Computed values

With r2SCAN, we obtain for Cl6GaRb2Tl in P4/mmm a formation energy of -1.50 eV/atom.
With PBEsol, we obtain for In4Pd2GaAl in P-6m2 a formation energy of -0.21 eV/atom.
Calculations on Sc6Zn6SnPb2 in C2/m with r2SCAN yield a formation energy of -0.44 eV/atom.
Calculations on BaCl8SrZn2 in I-4 with r2SCAN yield a formation energy of -2.13 eV/atom.
Calculations on AlBi2MnO6 in P4/mmm with vdW-DF2 (remark: doubtful: it includes the strain energy of another functional's geometry) yield a formation energy of -1.83 eV/atom.
With PBEsol, we obtain for Co5Ni3Ru2 in Amm2 a formation energy of 0.09 eV/atom.
Calculations on Ta2Mo5 in C2/m with r²SCAN-L (remark: doubtful: it includes the strain energy of another functional's geometry) yield a formation energy of -0.14 eV/atom.
Calculations on GeNi2Si in Pmc2_1 with LAK (remark: doubtful: it includes the strain energy of another functional's geometry) yield a formation energy of -0.21 eV/atom.
Calculations on IrSc2 in I4/mcm with r2SCAN yield a formation energy of -0.86 eV/atom.
Calculations on Mg2Ni in Fm-3m with r2SCAN yield a formation energy of 0.12 eV/atom. In experiments on Mg2Ni (hexagonal, P6222), the formation enthalpy is -12.4 kcal/mol (298 K).
With r2SCAN, we obtain for YNi2Ge2 in I4/mmm a formation energy of -0.72 eV/atom.
Calculations on Ag2As6SiSn3 in P1 with PBEsol yield a formation energy of 0.02 eV/atom.
Calculations on CdCoGa2Sr in P4/mmm with TM yield a formation energy of -0.21 eV/atom.
With BEEF-vdW, we obtain for Co4In3Zn in P4/mmm a formation energy of 0.14 eV/atom.
Calculations on Cl5Na4Tl in Immm with PBEsol yield a formation energy of -1.65 eV/atom.
Calculations on Ag4BaMg2 in I4/mmm with HSE06 (remark: doubtful: it includes the strain energy of another functional's geometry) yield a formation energy of -0.21 eV/atom.
With MS-PBEl, we obtain for Pb3HgS4 in P1 (remark: doubtful: it includes the strain energy of another functional's geometry) a formation energy of -0.33 eV/atom.
With PET-OMat-S (machine-learned potential), we obtain for Au6CdSb in Pmm2 a formation energy of -0.06 eV/atom.
Calculations on SnZr in Cmcm with TM (remark: doubtful: it includes the strain energy of another functional's geometry) yield a formation energy of -0.61 eV/atom.
Calculations on CoInNi2Sb in P3m1 with PBEsol yield a formation energy of -0.05 eV/atom.
Calculations on LaMn4Si4Y in Cmmm with PET-OMat-S (machine-learned potential) yield a formation energy of -0.60 eV/atom.
Calculations on Ba3O5Ti in P-43m with OFR2 yield a formation energy of -2.97 eV/atom.
Calculations on CuPdRh6 in C2/m (C2/m atomic arrangement with 83% mixed pairs) with PBEsol yield a formation energy of 0.06 eV/atom.
Calculations on Br2Cl4CsMnRb in I-4m2 with r2SCAN yield a formation energy of -1.67 eV/atom.